First-principles data

formula, system, method, remark, result
α-cristobalite SiO2(101) surface with a single-silanol density of 4.9 nm⁻², "reaction O-Co(C5H5)* + NH3 → O-Co(NH2)* + CpH (co-reactant's ligand exchange; following O-H* + CoCp2 → O-Co(C5H5)* + CpH; the grafted Co is bonded to one O and one OH of the surface), surface supercell of 1.63 nm²", ωB97M-V//r2SCAN+rVV10, not checked against measurements; its electronic state is in doubt; the reference surface isn't in its lowest form, "E_ads before reaction (negative = bound) -1.27 eV; ΔE_rxn from the separated reactants to the separated products 0.95 eV; reaction energy from separated reactants to separated products, best site found 0.49 eV; product-complex energy relative to the separated reactants (products adsorbed, not yet desorbed) 0.47 eV"
AlN(0001) surface with three F atoms per four surface Al atoms, "surface Al atom (bonded to F and 3 N; 1.7 Å below the adsorbate-free surface's top heavy atom) beside intact adsorbed InMe3, areal coverage of 1.00 per square nanometer", HSE06 ΔSCF on r2SCAN+rVV10 geometries, "its lab check passed, but had no case like this; the slab has an unscreened polarization field; partly dissociated, with a bond stretched by over 18%; the slab's own field lowers the top's lines by roughly 0.55 eV against the substrate's; its calibration, in a metal, may not carry over; at best metastable, as a reacted form is lower; a bond of the surface opens", "Al 2p3/2 binding energy (referenced to the vacuum level of the adsorbate-free surface, calibrated to one measured line) 79.58 eV"
zircon-type ZrSiO4, "(v_O + v_O) complex, charge -1, spin 1/2, about C2 symmetry, nucleus: Zr with 6 O at 2.23 to 2.32 Å, with the most spin", r2SCAN on HSE06 geometries, this charge is never the stable one, Voronoi spin population of the atom 0.692 electrons
"Si(110), with one H on each top Si atom", "etch step (*Si)(*SiH)2Si(OCH3) + HF(g) → (*Si)(*SiH)SiF(OCH3) + *SiH2 (HF breaking the Si-Si chain bond), 1.25 nm² cell", r2SCAN+rVV10, -, "barrier ZPE correction (referenced to the adsorbed initial state) -0.15 eV; change in zero-point energy from the separated reactants to the transition state -0.07 eV; change in zero-point energy upon adsorption, before reaction 0.08 eV; zero-point vibrational energy (ZPVE) contribution to the reaction energy from isolated reactants to product 0.04 eV"